According to PBEsol on HSE06 geometries, the v_O defect in rutile titanium dioxide (charge +1, spin 1/2, about Cs symmetry, nucleus: Ti with 6 O at 1.91 to 1.99 Å, 3.51 Å from the atom with the most spin) (remark: hardly checked against measurements for such a metal; the defect's images may have set the spin's place; much of the isotropic part may be the PAW potential's error; its structure isn't quite that of the measured centre; the orbital term is left out, and may be large) has an isotropic part of the ⁴⁷Ti hyperfine tensor of -1.86 MHz.